Computed values

crystal & system & method & remark & C_Q (e²qQ/h) of ⁶⁷Zn [MHz] \\
\hline
non-crystalline InGaZnO$_4$ & Zn atom (bonded to 4 O; 3.83 Å from the defect) at an O vacancy (charge +2; the missing O was bonded to 2 In and 1 Ga; nearest metals Ga at 2.4 Å, In at 2.5 Å, In at 2.5 Å, Ga at 3.0 Å and Zn at 3.1 Å) & LAK on r2SCAN geometries & such values missed their lab check; a learned potential made the glass & 29.2 \\